DFT results

## cubic intermetallic CoCu (Fd3̄m, #227)
LDA results
remark: doubtful: it includes the strain energy of another functional's geometry
enthalpy of formation: 0.1 eV atom⁻¹

## PbFCl-type CaFBr
PBEsol results
enthalpy of formation: -3.1 eV atom⁻¹

## orthorhombic calcium manganese platinum oxide (CaMn₃Pt₄O₁₂) (Immm, #71)
PBE+U results
enthalpy of formation: -1.5 eV atom⁻¹

## HgClI (P-4m2)
PBE+D3(BJ) results
enthalpy of formation: -0.6 eV atom⁻¹

## monoclinic bismuth aluminum oxide (BiAl₃O₆) (Pm, #6)
rSCAN results
remark: doubtful: it includes the strain energy of another functional's geometry
enthalpy of formation: -2.6 eV atom⁻¹

## hexagonal MoWS₂Se₂ (P6̄m2, #187)
PBE results
remark: doubtful: it includes the strain energy of another functional's geometry
enthalpy of formation: -0.7 eV atom⁻¹

## hexagonal ScV₂N₂Cl (P6̄m2, #187)
AM05 results
enthalpy of formation: -1.3 eV atom⁻¹

## orthorhombic yttrium zirconium oxide (Y₂ZrO₅) (Cmcm, #63)
PBEsol results
remark: doubtful: it includes the strain energy of another functional's geometry
enthalpy of formation: -3.6 eV atom⁻¹

## ScIrSi3 (I4mm)
PBE results
enthalpy of formation: -0.6 eV atom⁻¹

## hexagonal copper cadmium arsenide (CuCd₄As₃) (P6̄m2, #187)
PET-OMat-S (machine-learned potential) results
enthalpy of formation: 0.1 eV atom⁻¹

## Cs2NaAlH6 (Fm-3m)
SevenNet-l3i5 (machine-learned potential) results
enthalpy of formation: -0.2 eV atom⁻¹

## trigonal cadmium zinc selenide (CdZnSe₂) (P3m1, #156)
LDA results
remark: doubtful: it includes the strain energy of another functional's geometry
enthalpy of formation: -0.5 eV atom⁻¹

## Pb2Sn4S3Se3 (P2/m)
PBEsol results
enthalpy of formation: -0.5 eV atom⁻¹

## double perovskite LiSr2ReO6 (Fm-3m)
PBEsol results
enthalpy of formation: -2.4 eV atom⁻¹

## rhombohedral LiSbOSe (R3m, #160)
PBEsol results
enthalpy of formation: -0.9 eV atom⁻¹

## MgZnS10 (C2/m)
PBE+D3(BJ) results
enthalpy of formation: -0.2 eV atom⁻¹